[PBEsol ΔSCF on r2SCAN+rVV10 geometries] Si(100)-(2×1), with one H on each dimer atom, Si atom (in C8H11O2Si; bonded to 2 O and C, and to Si of the surface) of the adsorbed product of the step Si-H* + SiPh(OMe)3 → Si-SiPh(OMe)2* + MeOH, coverage 0.85 per nm² (remark: its lab check passed, but had no case like this; the product may have lower forms): Si 2p3/2 XPS binding energy referred to the vacuum level of the surface before adsorption and calibrated to a single measured peak = 105.50 eV, ΔEB(Si 2p3/2) relative to the substrate line = 1.51 eV
[PBEsol ΔSCF on r2SCAN+rVV10 geometries] dried a-SiO2 slab with a free OH coverage of 1.4 nm⁻² and strained Si exposed at the surface, surface Si atom (bonded to 4 O, and to N of the adsorbate; 1.4 Å below the adsorbate-free surface's top heavy atom) beside intact adsorbed SiMe3(NHSiMe3), adsorbed at a surface density of 0.69 × 10¹⁴ per cm² (remark: its lab check passed, but had no case like this; one small patch, and a learned potential made the glass; the surface is metastable, as it has a lower form): Si 2p3/2 XPS binding energy referred to the vacuum level of the surface before adsorption and calibrated to a single measured peak = 108.81 eV, ΔEB(Si 2p3/2) relative to the substrate line = 0.24 eV